Computed values

[DFT-r2SCAN] SnMn₂Li₃As [#129]: magnetic moment per atom = 0.00 μ_B/atom
[r2SCAN+rVV10] ThCrS₃ [#62]: magnetic moment per atom = 0.00 μ_B/atom
[DFT-r2SCAN] IrSr₂K₃O₆ [#12]: magnetic moment per atom = 0.00 μ_B/atom
[DFT-r2SCAN] LaCd3Bi3 [Cm]: magnetic moment per atom = 0.00 μ_B/atom